Computed values

1. C8H10O4 (P-1): r²SCAN+rVV10 shifted to the HSE06 gap V-number 9.6
2. C14H16O2Pd (C2221): r²SCAN+rVV10 shifted to the HSE06 gap V-number 6.6
3. C12H11Br2NO2 (P-1): r²SCAN+rVV10 shifted to the HSE06 gap V-number 7.4
4. C20H24CdCl2N4O10 (P-1): r²SCAN+rVV10 shifted to the HSE06 gap V-number 5.8
5. CaBr4 (P-1): r²SCAN+rVV10 shifted to the HSE06 gap V-number 7.5
6. RbTcO3 (P-1): r²SCAN shifted to the HSE06 gap V-number 4.5
7. C9H8BrNO2 (P-1): r²SCAN+rVV10 shifted to the HSE06 gap V-number 4.7
8. C14H14O5 (P-1): r²SCAN+rVV10 shifted to the HSE06 gap V-number 4.8
9. C12H12Cl2N2O3 (P-1): r²SCAN+rVV10 shifted to the HSE06 gap V-number 7.0
10. C22H4F10N4O2 (P-1): r²SCAN+rVV10 shifted to the HSE06 gap V-number 8.5
11. KNO (C2/m): r²SCAN shifted to the HSE06 gap V-number 25
12. C10H14N3NaO5S (P-1): r²SCAN+rVV10 shifted to the HSE06 gap V-number 10
13. (C6H12N10)Cl2 (P-1): r²SCAN+rVV10 shifted to the HSE06 gap V-number 8.2
14. TiOF2 (P4/mmm): r²SCAN shifted to the HSE06 gap V-number 16
15. C10H7N3O (P-1): r²SCAN+rVV10 shifted to the HSE06 gap V-number 9.7
16. CsKCl2F2 (I4mm): r²SCAN shifted to the HSE06 gap V-number 26
17. CsCeSe2 (P6_3/mmc): r²SCAN+rVV10 shifted to the HSE06 gap V-number 21
18. Cr2(CN2)3 (chromium carbodiimide) (R-3c): r²SCAN shifted to the HSE06 gap V-number 8.3
19. Li2PdF5 (Cmcm): r²SCAN shifted to the HSE06 gap V-number 4.9
20. C12H6O4·2H2O (P-1): r²SCAN+rVV10 shifted to the HSE06 gap V-number 9.1
21. C4H10CaN8O6 (P-1): r²SCAN+rVV10 shifted to the HSE06 gap V-number 11
22. ZnF6 (P-1): r²SCAN+rVV10 shifted to the HSE06 gap V-number 20
23. C11H10F2O2 (P-1): r²SCAN+rVV10 shifted to the HSE06 gap V-number 9.3
24. C11H8N2 (P-1): r²SCAN+rVV10 shifted to the HSE06 gap V-number 7.7